compound; case; method; remark; net spin on the atom (in its Voronoi cell) [electrons]
c-Si; scandium interstitial (Sc_i), charge 0, spin 3/2, about Td symmetry, nucleus: Si with 4 Si at 2.35 to 2.36 Å, 5.96 Å from the atom with the most spin, mean of 12 alike; PBEsol on HSE06 geometries; "the ground state is unsure; sensitive to the k-mesh"; 0.011
3C-SiC; nitrogen interstitial (N_i), 3C polytype, charge +2, spin 1/2, about C2v symmetry, nucleus: Si with 4 C at 1.84 to 1.89 Å, 2.65 Å from the atom with the most spin, mean of 2 alike; PBEsol on HSE06 geometries; -; 0.057